DFT results

formula & symmetry & case & functional & electron affinity [eV] \\
\hline
cadmium mercury oxide (Cd$_2$HgO$_3$) & Imm2 & (010) facet, 10.8 Å thin film & GGA-PBEsol & 5.62 \\
hexagonal diamond elemental silicon(10$\bar{1}$1) surface & P6$_3$/mmc & slab thickness 10.3 Å, H-passivated & TASK & 3.37 \\